Computed values

| Compound | System | Method | Remark | Result |
|---|---|---|---|---|
| the reaction MoCp(CO)2* → Mo(CO)2* + (Cp)* on Mo(110) precovered with 11.4 O per nm² | 1.75 nm² cell | r²SCAN+rVV10//rev-vdW-DF2 | the same calculation in rev-vdW-DF2 missed its lab check on clean surfaces' barriers; the layer rearranges into a higher form than its reference, and a lower one may exist; the layer has a lower arrangement that the search missed; the barrier may be far too high, as the path may not begin at the reactant's lowest pose | reverse activation barrier from the separately adsorbed products 2.53 eV |
| amorphous InGaZnO4 of low density (4.75 g/cm³) | Ga atom (bonded to 4 O; 3.42 Å from the defect) at an O vacancy (charge +2; the missing O was bonded to 1 In, 1 Ga and 1 Zn; nearest metals Ga at 2.1 Å, In at 2.5 Å, Zn at 2.5 Å, In at 3.3 Å and Ga at 3.4 Å) | HSE06 on r²SCAN geometries | such values missed their lab check; a learned potential made the glass | quadrupole coupling C_Q of ⁷¹Ga -12.4 MHz |